DFT results

NdGaO3 in Pnma, (121) surface, against: InP by band alignment (HSE06, as a correction to r2SCAN) (remark: about 0.6 eV less on a face of like energy; 4f levels left out) → barrier for holes from InP by HSE06 2.24 eV